Simulation summary

According to r2SCAN+D4, GaTeCl (Pmn2<sub>1</sub>, No. 31) has a magnetization M of 0.00 Bohr magnetons per atom.